First-principles data

crystal & symmetry & case & functional & remark & result \\
\hline
LaCO & C2/m & nitrogen replacing carbon (N_C), 1 in 8 & DFT (LDA) & doubtful: it includes the strain energy of another functional's geometry & substitution energy E_sub -1.81 eV \\
BaSrSiO4 & P21/m & neutral Sr vacancy, 28-atom cell & DFT (r2SCAN) & - & net spin magnetization integrated over the cell 2 Bohr magnetons; largest on-site spin moment 0.561 Bohr magnetons \\
NiAgCu2Al6 & Cm & - & optB88-vdW & - & electronic DOS in a window of about ±0.4 eV centered on the Fermi energy 0.247 states/eV per atom \\
Ba3Zn4Ga2 intermetallic & C2/m & - & MACE-MPA-0 (machine-learned potential) & - & bulk modulus 26 GPa \\
Ir2HgO6 (iridium mercury oxide) & P-31m & - & hybrid DFT (HSE06) & - & largest on-site spin moment 1.039 Bohr magnetons \\
Rh3Ru4Ti intermetallic & Pmm2 & - & DFT (r2SCAN) & doubtful: it includes the strain energy of another functional's geometry & formation energy -0.16 eV/atom \\
SiSn & Pnnm & (010) slab, 12.7 Å film, hydrogen-capped & MACE-MPA-0 (machine-learned potential) & - & γ (relative to bulk and molecular H2) 0.156 J m-2 \\
SrCF & C2/m & (010) slab, 10.2 Å film & HSEsol & - & computed band gap 4.54 eV \\
Pd8InAl2 & C2/m & (100) surface, 12.9 Å film & HSE12 & - & work function φ 4.36 eV \\
Co3Pd5Ni2 & P3m1 & Ag substituting for Ni (site 1 of 2), 25% Ag & DFT-PBEsol & - & electronic DOS in a window of about ±0.4 eV centered on the Fermi energy 1.205 states/eV per atom; electron spin polarization in an energy window around EF -56.67 %; net spin magnetization integrated over the cell 16.16 Bohr magnetons; largest on-site spin moment 2.028 Bohr magnetons \\
ZnCd2S2Te & P3m1 & (11-20) slab, 10.4 Å film & DFT (r2SCAN) & - & E_surf 0.18 J m-2 \\
Rh2CoAl intermetallic & - & (11-20) film, about 8 Å thick, with Pt for the outermost Al & DFT-PBEsol & - & computed band gap 0.00 eV \\